Simulation summary

Crystal  Space group  Theory  E_f [eV per atom]
tetragonal V₅S₄  #87  DFT (PBEsol)  -1.05
hexagonal Ba₂Cu₆P₃  #189  r2SCAN+rVV10  -0.52
tetragonal Tb₂Hf₂O₅Se₂  #139  DFT (r2SCAN)  -3.33
tetragonal PrPdGa₃  #119  DFT (r2SCAN)  -0.75
rhombohedral Pd₁₂Cu₆Sb  #148  r2SCAN+rVV10  -0.15
tetragonal In₂GeS  #122  DFT (r2SCAN)  -0.35
monoclinic Ca₂Ti₃O₈  #12  hybrid DFT (HSE06)  -3.27
rhombohedral CuSn₂Sb₃  #160  r2SCAN+rVV10  0.09